formula, system, method, remark, 0 K bond dissociation energy [eV]
gas-phase dissociation Zn(SMe)2 → Zn(SMe) + SMe, -, ωB97M-V//ωB97X-D3(BJ), not checked against measurements, 3.29
the gas-phase dissociation SnH(OH)3 → SnH(OH)2 + OH, -, B2GP-PLYP-D3(BJ)//ωB97X-D3(BJ), not checked against measurements, 3.89
the gas-phase dissociation Cu(OH)2 → Cu(OH) + OH, -, r²SCAN-D4//ωB97X-D3(BJ), not checked against measurements; the double hybrid and the other functionals disagree, 3.45
gas-phase dissociation AlH(iBu) → Al(iBu) + H, -, CCSD(T)//ωB97X-D3(BJ), not checked against measurements, 2.00
gas-phase dissociation RhMeF2 → RhF2 + CH3, -, B2GP-PLYP-D3(BJ)//ωB97X-D3(BJ), not checked against measurements, 1.80
reaction SbO2(OH)(g) → SbO2(g) + OH(g), -, CCSD(T)//ωB97X-D3(BJ), not checked against measurements, 3.03
dissociation of CoF2(NH2) into CoF(NH2) and F in the gas phase, -, ωB97M-V//ωB97X-D3(BJ), not checked against measurements, 3.32
reaction InF2(OH)(g) → InF2(g) + OH(g), -, PBE0-D3(BJ)//ωB97X-D3(BJ), not checked against measurements, 3.24
gas-phase dissociation Rh(Me-amd) → Rh + Me-amd, "Me-amd: N,N'-dimethylacetamidinato", ωB97M-V//ωB97X-D3(BJ), not checked against measurements; a ground state's spin is unsure; an atom's spin-orbit lowering may be too small, 3.01
gas-phase dissociation BH2Et → BHEt + H, -, PBE0-D3(BJ)//ωB97X-D3(BJ), not checked against measurements, 4.25
gas-phase dissociation ZrCl4(SMe2) → ZrCl4 + Me2S, -, PBE0-D3(BJ)//ωB97X-D3(BJ), not checked against measurements, 0.80
gas-phase dissociation GaMe(NCO) → Ga(NCO) + CH3, -, ωB97M-V//ωB97X-D3(BJ), not checked against measurements, 0.88
gas-phase dissociation Zn(OSiMe3) → Zn + OSiMe3, -, CCSD(T)//ωB97X-D3(BJ), not checked against measurements, 2.22
dissociation of TaI4 into TaI3 and I in the gas phase, -, B2GP-PLYP-D3(BJ)//ωB97X-D3(BJ), "not checked against measurements; includes a large, rough spin-orbit shift; a ground state's spin is unsure", 3.42
fragmentation of AsI into arsenic and iodine atoms in the vapor phase, -, ωB97M-V//ωB97X-D3(BJ), not checked against measurements, 2.00
dissociation of YBr2 into YBr and Br in the gas phase, -, ωB97M-V//ωB97X-D3(BJ), not checked against measurements, 4.17
gas-phase dissociation Ru(CO)2(CNMe) → Ru(CO)2 + CNMe, CNMe: methyl isocyanide, PBE0-D3(BJ)//ωB97X-D3(BJ), not checked against measurements, 1.96
gas-phase dissociation TeMe(CF3) → Te(CF3) + CH3, -, PBE0-D3(BJ)//ωB97X-D3(BJ), not checked against measurements, 2.33
gas-phase dissociation TeH(OSiMe3) → Te(OSiMe3) + H, -, CCSD(T)//ωB97X-D3(BJ), not checked against measurements, 2.60
reaction Co(CO)(NO)(OH2)(g) → Co(NO)(OH2)(g) + CO(g), -, r²SCAN-D4//ωB97X-D3(BJ), not checked against measurements, 2.03
the gas-phase dissociation CHF2CH2 → CHF2CH + H, "parent molecule: 2,2-difluoroethyl radical", CCSD(T)//ωB97X-D3(BJ), not checked against measurements, 4.72
gas-phase dissociation SiEtCl → SiCl + C2H5, -, CCSD(T)//ωB97X-D3(BJ), not checked against measurements, 2.96
dissociation of SiH4 into SiH3 and H in the gas phase, -, r²SCAN-D4//ωB97X-D3(BJ), not checked against measurements, 3.71
gas-phase dissociation Zr(iPr)(OMe)3 → Zr(iPr)(OMe)2 + OCH3, -, ωB97M-V//ωB97X-D3(BJ), not checked against measurements, 5.04
the gas-phase dissociation Rh(Me-amd)(cod) → Rh(Me-amd) + cod, "Me-amd: N,N'-dimethylacetamidinato, cod: 1,5-cyclooctadiene", r²SCAN-D4//ωB97X-D3(BJ), not checked against measurements; a ground state's spin is unsure, 4.15
gas-phase dissociation AlMe(NH2) → Al(NH2) + CH3, -, r²SCAN-D4//ωB97X-D3(BJ), not checked against measurements, 1.78
fragmentation of MoO into molybdenum and oxygen atoms in the vapor phase, -, B2GP-PLYP-D3(BJ)//ωB97X-D3(BJ), not checked against measurements, 5.45
gas-phase dissociation Ga(MeCp)Me2 → GaMe2 + MeCp, -, B2GP-PLYP-D3(BJ)//ωB97X-D3(BJ), not checked against measurements, 3.01
dissociation of TaCl4I into TaCl3I and Cl in the gas phase, -, r²SCAN-D4//ωB97X-D3(BJ), not checked against measurements, 3.72
fragmentation of BCl into boron and chlorine atoms in the vapor phase, -, r²SCAN-D4//ωB97X-D3(BJ), not checked against measurements, 5.26
the gas-phase dissociation EtCOMe → CH3CHC(O)CH3 + H, parent molecule: 2-butanone, B2GP-PLYP-D3(BJ)//ωB97X-D3(BJ), not checked against measurements, 3.78
the gas-phase dissociation InCl2(Me-amd) → InCl2 + Me-amd, "Me-amd: N,N'-dimethylacetamidinato", r²SCAN-D4//ωB97X-D3(BJ), not checked against measurements, 3.26